DFT results

transition-state theory on r2SCAN+rVV10 run on clean tungsten (110) surface, reaction C6H18NSi2* → CH2* + C5H16NSi2* at a full inhibitor layer of hexamethyldisilazane (bound by SiMe3(NHSiMe3) → Si2C6H18N* + ½ H2; 2.0 per nm²), lateral cell area: 1.48 nm² (remark: this method missed its lab check on layers' densities and losses; some of the layer's molecules broke further as it was packed; with estimated vibrations) finished: Arrhenius activation energy of the forward reaction (250 °C) = 0.12 eV, log10 of the prefactor of the forward reaction in s⁻¹ (250 °C) = 12.7, log10 of the rate constant of the forward reaction in s⁻¹ (250 °C) = 11.6, log10 of the forward rate per site in s⁻¹, ignoring the reverse reaction (250 °C) = 11.6
transition-state theory on rev-vdW-DF2//r2SCAN+rVV10 run on bare Cu(111), reaction Ru(EtCp)(NC4H4) → C11H12NRu* + H* (by C-H scission; Ru(EtCp)(NC4H4) = (ethylcyclopentadienyl)(pyrrolyl)ruthenium) at a full inhibitor layer of butanethiol (bound by BuSH → C4H9S* + ½ H2; 6.1 per nm²), 1.48 nm² cell, gas at 10 Pa (remark: not checked against measurements; a surface atom is drawn up, over an unknown barrier; from a constrained structure, not a true saddle; with estimated vibrations) finished: Arrhenius activation energy of the reaction from the adsorbed state (250 °C) = 4.50 eV, log10 of the rate constant of the reaction from the adsorbed state in s⁻¹ (250 °C) = -29.7, log10 of the reaction probability per collision (250 °C) = -45.1
optB88-vdW//r2SCAN+rVV10 run on clean TiN (100) facet, reaction C2H5S* → C2H4 + SH* at a full inhibitor layer of diethyl disulfide (bound by Et2S2 → 2 C2H5S*; 2.8 per nm²), lateral cell area: 1.78 nm² (remark: r2SCAN+rVV10 missed its lab check on layers' densities and losses; a lower path may exist) finished: activation barrier = 2.01 eV
transition-state theory on optB88-vdW//r2SCAN+rVV10 run on a-Ta2O5 slab with 4.7 surface OH per nm², reaction MoCl5 → MoCl4* + Cl* at a full inhibitor layer of trimethoxy(propyl)silane (bound by Si(nPr)(OMe)3 + H* → SiC5H13O2* + CH4O; 1.6 per nm²), at a gas pressure of 10 Pa, in a 1.27 nm² simulation cell (remark: not checked against measurements; from a constrained structure, not a true saddle; in the adsorbed product the ligand only bridges to the surface; no saddle was found; one patch of a glass that a learned potential made; the product can fall back, so it assumes a further step that takes 1 s; the slab has a lower form; with estimated vibrations) finished: log10 of the net rate per site in s⁻¹, ignoring competing reactions (250 °C) = -2.0, log10 of the net rate per site in s⁻¹, ignoring competing reactions (400 °C) = -4.6, log10 of the net rate per site in s⁻¹, ignoring competing reactions (550 °C) = -6.2
transition-state theory on rev-vdW-DF2//r2SCAN+rVV10 run on Mo native oxide, modeled as a-MoO3 with 4.1 OH/nm², reaction O-H* + Ru(EtCp)(dmpd) → O-Ru(EtCp)* + Hdmpd (Ru(EtCp)(dmpd) = (2,4-dimethylpentadienyl)(ethylcyclopentadienyl)ruthenium), at a gas pressure of 10 Pa, in a 1.46 nm² simulation cell (remark: this method missed its lab check on sticking probabilities; an upper limit; from a constrained structure, not a true saddle; one patch of a glass that a learned potential made; with estimated vibrations) finished: log10 of the reaction probability per collision (250 °C) = -4.0
transition-state theory on HSE06-D3(BJ)//r2SCAN+rVV10 run on a-SiO2 slab with 4.1 surface OH per nm², reaction C6H15Si* + H2 → C6H16Si + H* at a full inhibitor layer of butyl(dimethylamino)dimethylsilane (bound by SiMe2(nBu)(NMe2) + H* → SiC6H15* + C2H7N; 2.1 per nm²), at a gas pressure of 10 Pa, in a 1.45 nm² simulation cell (remark: r2SCAN+rVV10 missed its lab check on layers' densities and losses; one patch of a glass that a learned potential made; the slab has a lower form) finished: Arrhenius activation energy of the reaction from the adsorbed state (250 °C) = 2.52 eV, log10 of the rate constant of the reaction from the adsorbed state in s⁻¹ (250 °C) = -13.0, log10 of the reverse rate constant in s⁻¹ (250 °C) = -1.0, log10 of the rate constant of desorption of the gaseous product in s⁻¹ (250 °C) = 12.9, log10 of the reaction probability per collision (250 °C) = -27.7
transition-state theory on rev-vdW-DF2//r2SCAN+rVV10 run on Mo(110), with half a layer of O in threefold hollows (2×1), reaction [C2H6N]* + Ru(EtCp)2 → EtCp* + [C2H6N]Ru(EtCp) (Ru(EtCp)2 = bis(ethylcyclopentadienyl)ruthenium) at a full inhibitor layer of (dimethylamino)trimethylsilane (bound by SiMe3(NMe2) → SiC3H9* + C2H6N*; 1.1 per nm²), 1.82 nm² cell, gas at 10 Pa (remark: not checked against measurements; a structure isn't fully relaxed; from a constrained structure, not a true saddle; the products lie above the transition state; with estimated vibrations) finished: log10 of the rate constant of the reaction from the adsorbed state in s⁻¹ (250 °C) = -16.9
r2SCAN+rVV10 run on clean ruthenium (0001) surface, reaction [C6H6N]* + Al(iBu)3 → iBu* + [C6H6N]Al(iBu)2* (Al(iBu)3 = triisobutylaluminium) at a full inhibitor layer of aniline (bound by aniline → C6H6N* + ½ H2; 1.9 per nm²), lateral cell area: 1.57 nm² (remark: an unconfirmed saddle) finished: Bader charge of the reacting Ru atom at the transition state = 0.09 e, Bader charge of the reacting N atom at the transition state = -1.39 e, Bader charge of the reacting Al atom at the transition state = 2.38 e, Bader charge of the reacting C atom at the transition state = -0.50 e
transition-state theory on optB88-vdW//r2SCAN+rVV10 run on wurtzite-structure (B4) CoO(0001) with 5.7 bridging OH per nm², standing in for the native oxide of cobalt, reaction Ru(cymene)(chd) → Ru(cymene)* + chd (Ru(cymene)(chd) = (1,3-cyclohexadiene)(p-cymene)ruthenium), at a gas pressure of 10 Pa, in a 1.40 nm² simulation cell (remark: r2SCAN+rVV10 missed its lab check on sticking probabilities; a higher saddle may lie on the way; a lower path may exist; the saddle covers only part of the step; this method nearly closes the oxide's gap; with estimated vibrations) finished: log10 of the rate constant of the reaction from the adsorbed state in s⁻¹ (250 °C) = -2.1
ωB97M-V//r2SCAN+rVV10 run on a-HfO2 slab with 6.7 surface OH per nm², tetrakis(dimethylamido)hafnium adsorbed on a full inhibitor layer of benzotriazole (bound by benzotriazole + OH* → C6H4N3* + H2O; 4.2 per nm²), less one molecule per cell,, lateral cell area: 1.19 nm² (remark: not checked against measurements; one patch of a glass that a learned potential made) finished: molecular adsorption energy (negative if bound) = -0.91 eV
transition-state theory on rev-vdW-DF2//r2SCAN+rVV10 run on clean platinum (111) surface, reaction Ru(tmm)(CO)3 → C7H5O3Ru* + H* (by C-H scission; Ru(tmm)(CO)3 = tricarbonyl(trimethylenemethane)ruthenium) at a full inhibitor layer of butylphosphonic acid (bound by BuPO3H2 → PC4H10O3* + ½ H2; 4.8 per nm²), less one molecule per cell,, at a gas pressure of 10 Pa, in a 1.67 nm² simulation cell (remark: not checked against measurements; an unconfirmed saddle; the reference layer relaxed to a lower form; with estimated vibrations) finished: log10 of the net rate per site in s⁻¹, ignoring competing reactions (150 °C) = -15.2, log10 of the net rate per site in s⁻¹, ignoring competing reactions (250 °C) = -12.7, log10 of the net rate per site in s⁻¹, ignoring competing reactions (350 °C) = -10.9
rev-vdW-DF2//r2SCAN+rVV10 run on a-Al2O3 slab with 7.2 surface OH per nm², reaction O-H* + MoCl5 → O-MoCl4* + HCl at a full inhibitor layer of (dimethylamino)dimethyl(3,3,3-trifluoropropyl)silane (bound by SiMe2(C2H4CF3)(NMe2) + H* → SiC5H10F3* + C2H7N; 1.8 per nm²), lateral cell area: 1.11 nm² (remark: not checked against measurements; an unconfirmed saddle; one patch of a glass that a learned potential made; the slab has a lower form) finished: transition-state energy (relative to the separated reactants) = 0.63 eV, activation barrier (from the adsorbed state) = 1.17 eV, shift of the transition-state energy by the inhibitor (inhibited less uninhibited surface, each at its best site) = 1.64 eV
HSE06-D3(BJ)//r2SCAN+rVV10 run on a-WO3 with 4.1 OH/nm² (W native oxide model), reaction Mo(cht)(CO)3 → C10H7MoO3* + H* (by C-H scission; Mo(cht)(CO)3 = tricarbonyl(cycloheptatriene)molybdenum), lateral cell area: 1.46 nm² (remark: r2SCAN+rVV10 missed its lab check on barriers; a higher saddle may lie on the way; an unconfirmed saddle; one patch of a glass that a learned potential made) finished: activation barrier (from the adsorbed state) = 2.02 eV, transition-state energy (relative to the separated reactants) = 1.18 eV
transition-state theory on rev-vdW-DF2//r2SCAN+rVV10 run on bare TiC(100), bis(ethylcyclopentadienyl)ruthenium adsorbed, 1.21 nm² cell, gas at 10 Pa (remark: not checked against measurements) finished: log10 of the equilibrium fractional coverage by the intact molecule, ignoring reactions (250 °C) = -6.3
transition-state theory on rev-vdW-DF2//r2SCAN+rVV10 run on bare Co(0001), bis(ethylcyclopentadienyl)ruthenium adsorbed on a full inhibitor layer of trimethoxy(propyl)silane (bound by Si(nPr)(OMe)3 → SiC6H15O3* + ½ H2; 1.4 per nm²), less one molecule per cell,, 1.47 nm² cell, gas at 10 Pa (remark: not checked against measurements; with estimated vibrations) finished: log10 of the equilibrium fractional coverage by the intact molecule, ignoring reactions (250 °C) = -3.3
r2SCAN+rVV10 run on bare cubic-phase TaN(100) with a distortion, reaction MoCl5 → MoCl4* + Cl*, lateral cell area: 1.54 nm² (remark: this method missed its lab check on barriers; from a constrained structure, not a true saddle; includes a rearrangement of the surface; the ideal slab's distortion is peculiar to this cell) finished: activation barrier (from the adsorbed state) = 0.86 eV
transition-state theory on rev-vdW-DF2//r2SCAN+rVV10 run on clean NiSi(010) (Pnma setting, b the shortest axis), reaction MoCl5 → MoCl4* + Cl* at a full inhibitor layer of butanethiol (bound by BuSH → C4H9S* + H*; 4.4 per nm²), at a gas pressure of 10 Pa, in a 1.13 nm² simulation cell (remark: not checked against measurements; each molecule is taken to wait as the bound ion; other bonds change too; the adsorbed precursor is ionized, so this holds only at about one per cell; the product can fall back, so it assumes a further step that takes 1 s; the slab has a lower form; with estimated vibrations) finished: log10 of the net rate per site in s⁻¹, ignoring competing reactions (250 °C) = -10.7, log10 of the net rate per site in s⁻¹, ignoring competing reactions (400 °C) = -11.4, log10 of the net rate per site in s⁻¹, ignoring competing reactions (550 °C) = -11.8
optB88-vdW//r2SCAN+rVV10 run on hydroxylated m-ZrO2(-111) with 4.5 bridging OH/nm², reaction Ru(acac)3 → RuC15H21O6* (in which its C bonds to the surface's O; Ru(acac)3 = tris(acetylacetonato)ruthenium), lateral cell area: 1.33 nm² (remark: r2SCAN+rVV10 missed its lab check on barriers; a lower, reacted state exists; crowded by its periodic images) finished: activation barrier (from the adsorbed state) = 0.58 eV
transition-state theory on optB88-vdW//r2SCAN+rVV10 run on Si(110), with one H on each top Si atom, reaction Si-H* + Hf(NEtMe)4 → Si-Hf(NEtMe)3* + HNEtMe (Hf(NEtMe)4 = tetrakis(ethylmethylamido)hafnium), 1.25 nm² cell, gas at 10 Pa (remark: r2SCAN+rVV10 missed its lab check on sticking probabilities; a higher saddle may lie on the way) finished: log10 of the reaction probability per collision (250 °C) = -5.1
r2SCAN+rVV10 run on amorphous Si3N4 with 4.3 NH2 and 4.3 NH per 100 Å² of surface, reaction N-H* + Ru(tmm)(CO)3 → N-Ru(CO)3(tmm·H)* (Ru(tmm)(CO)3 = tricarbonyl(trimethylenemethane)ruthenium) at a full inhibitor layer of 1,2-ethanedithiol (bound by ethanedithiol + NH2* → C2H5S2* + NH3; 3.4 per nm²), less one molecule per cell,, lateral cell area: 1.16 nm² (remark: not checked against measurements; its edge-sharing tetrahedra may be unusually reactive; one patch of a glass that a learned potential made; the reference layer relaxed to a lower form; the slab has a lower form) finished: reaction energy (from the separated reactants to the adsorbed products) = 0.26 eV
optB88-vdW//r2SCAN+rVV10 run on a-InGaZnO4 slab with 6.9 surface OH per nm², reaction O-H* + Hf(NEtMe)4 → O-Hf(NEtMe)3* + HNEtMe (Hf(NEtMe)4 = tetrakis(ethylmethylamido)hafnium), lateral cell area: 2.33 nm² (remark: r2SCAN+rVV10 missed its lab check on barriers; includes a rearrangement of the surface; one patch of a glass that a learned potential made; other bonds change too; the adsorbed molecule has a nearly broken bond; the slab has a lower form) finished: activation barrier (from the adsorbed state) = 0.08 eV
transition-state theory on r2SCAN+rVV10 run on 2×1 reconstruction of the Si0.5Ge0.5 (100) surface terminated with one chlorine per dimerized atom, reaction Cl* + PH2(tBu) → H* + PH(tBu)Cl (PH2(tBu) = (tert-butyl)phosphine), at a gas pressure of 10 Pa, in a 1.22 nm² simulation cell (remark: this method missed its lab check on sticking probabilities; a lower path may exist; a lower, reacted state exists; one random arrangement of the alloy; with estimated vibrations) finished: log10 of the net rate per site in s⁻¹, ignoring competing reactions (150 °C) = -22.9, log10 of the net rate per site in s⁻¹, ignoring competing reactions (250 °C) = -18.5, log10 of the net rate per site in s⁻¹, ignoring competing reactions (350 °C) = -15.5, log10 of the net rate per site in s⁻¹, ignoring competing reactions (450 °C) = -13.3
transition-state theory on HSE06-D3(BJ)//r2SCAN+rVV10 run on a-TiO2 slab with 4.1 surface OH per nm², reaction O-H* + Si(nPr)(OMe)3 → O-Si(nPr)(OMe)2* + MeOH (Si(nPr)(OMe)3 = trimethoxy(propyl)silane), at a gas pressure of 10 Pa, in a 1.46 nm² simulation cell (remark: r2SCAN+rVV10 missed its lab check on sticking probabilities; one patch of a glass that a learned potential made; the saddle covers only part of the step; the saddle may be that of another motion) finished: log10 of the rate constant of the reaction from the adsorbed state in s⁻¹ (250 °C) = 6.5, log10 of the reaction probability per collision (250 °C) = -0.7